Simulation summary

tetragonal LaRhAl$_{5}$ (P4/mmm); r2SCAN; La 5d orbital occupancy per atom 2.9; occupied La 5d band center relative to the Fermi level -2.46 eV; La 4f orbital occupancy per atom 0.1; occupied La 4f band center relative to the Fermi level -1.57 eV; Rh 4d orbital occupancy per atom 8.5; occupied Rh 4d band center relative to the Fermi level -3.29 eV
orthorhombic CsRbPb$_{2}$Bi$_{2}$ (Imm2); r2SCAN+rVV10; ΔH$_{f}$ -0.39 eV atom⁻¹
monoclinic PdPt$_{2}$B$_{2}$ (Cc); r2SCAN; avg. Bader charge (Pd) -0.01 e; avg. Bader charge (Pt) -0.32 e; avg. Bader charge (B) 0.32 e
orthorhombic Y$_{6}$Ni$_{2}$Ir (Immm); r2SCAN; average Bader volume of Y 20.3 Å3; average Bader volume of Ni 25.5 Å3; average Bader volume of Ir 40.4 Å3
monoclinic AuSbOS (P2$_{1}$); r2SCAN; electron mass in a direction 6° away from the perpendicular to the b–c plane 0.46 m0; m$_{e}$* along b 1.1 m0; effective electron mass at 6° to the c direction 1.7 m0
HgInBr (P4/nmm); r2SCAN+rVV10; colour parameter L* 66; a* 1; b* value -3; CIELAB chroma C* 3
orthorhombic Sc$_{4}$HfSb$_{5}$ (Immm); r2SCAN+rVV10; interband imaginary permittivity ε″ at 0.5 eV 18; interband imaginary permittivity ε″ at 0.75 eV 11; interband imaginary permittivity ε″ at 1 eV 11; interband imaginary permittivity ε″ at 1.25 eV 11; interband imaginary permittivity ε″ at 1.5 eV 12; interband imaginary permittivity ε″ at 2 eV 15
monoclinic Cs$_{3}$Rb$_{2}$H$_{5}$ (C2/m); r2SCAN+rVV10; calculated band gap E$_{g}$ 2.62 eV
tetragonal K$_{2}$NiWO$_{2}$(PO$_{4}$)$_{2}$ (P4$_{1}$2$_{1}$2); r2SCAN+U; E above hull 0.0 meV per atom; theoretical density 4.00 g/cm3
orthorhombic ScZr$_{2}$Al (Cmcm); r2SCAN; average Bader volume of Sc 13.1 Å3; average Bader volume of Zr 22.4 Å3; average Bader volume of Al 26.6 Å3
orthorhombic Ni$_{2}$AuAl (Pmmn); r2SCAN; interband imaginary permittivity ε″ at 3 eV 12; interband imaginary permittivity ε″ at 5 eV 5.8
tetragonal CaLa$_{2}$Pt$_{4}$Ga$_{3}$ (P$\bar{4}$m2); r2SCAN; Ca 3d partial density of states at the Fermi level per eV per Ca atom 0.42; La 5d partial density of states at the Fermi level per eV per La atom 0.83; La 4f partial density of states at the Fermi level per eV per La atom 0.099; Pt 5d partial density of states at the Fermi level per eV per Pt atom 0.42; Ga 4s partial density of states at the Fermi level per eV per Ga atom 0.059; Ga 4p partial density of states at the Fermi level per eV per Ga atom 0.57
cubic VIrSi (F$\bar{4}$3m); r2SCAN; cohesion energy calculated with SO coupling 5.96 eV atom⁻¹
monoclinic Sc$_{5}$CO$_{5}$ (C2/m); r2SCAN; B$_{0}$ 171 GPa
tetragonal MoPt$_{6}$Cu (P4/mmm); r2SCAN; B$_{0}$ 264 GPa
cubic YIr$_{4}$In (F$\bar{4}$3m); r2SCAN; Drude plasma frequency 3.43 eV; rms band velocity at the Fermi level 2.79 ×10⁵ m/s; resistivity–mean free path product (ρλ) 12.4 ×10⁻¹⁶ Ω m²
tetragonal Ca$_{3}$Hg$_{2}$ (P4/mbm); r2SCAN; interband imaginary permittivity ε″ at 3 eV 1.7; interband imaginary permittivity ε″ at 5 eV 4.1
ThMgSi2 (I41/amd); r2SCAN; average Bader volume of Th 23.8 Å3; average Bader volume of Mg 7.9 Å3; average Bader volume of Si 25.5 Å3
tetragonal Rh$_{2}$UO$_{6}$ (P4$_{2}$/mnm); r2SCAN; splitting of the top two valence bands 0.00 eV
Sr3MgCu3 (Cmcm); r2SCAN; Cu 3d orbital occupancy per atom 9.9; occupied Cu 3d band center relative to the Fermi level -2.88 eV
CoIn2SnO6 (R3); r2SCAN+U; effective mass of holes in the a–b plane 4.8 m0; hole effective mass along [001] 10 m0
hexagonal NpHS (P$\bar{6}$m2); r2SCAN; ΔH$_{f}$ -1.57 eV atom⁻¹
tetragonal RbGa(NH$_{2}$)$_{4}$ (P4/n); r2SCAN+rVV10 shifted to the HSE06 gap; direct absorption onset at α = 1 μm⁻¹ 5.27 eV; calculated offset of the absorption onset above the band gap 0.29 eV; direct absorption onset at α = 10 μm⁻¹ 6.15 eV; absorption coefficient at 589 nm from direct transitions 0.00 per μm; photovoltaic efficiency limit of a 0.5 μm film from direct optical transitions 0.0 %
orthorhombic Pd$_{2}$Ge (Pnma); r2SCAN; C$_{abs}$/V of a small sphere in water (400–700 nm) 16 μm²/μm³; C$_{abs}$/V of a small sphere in water (700–1350 nm) 5.2 μm²/μm³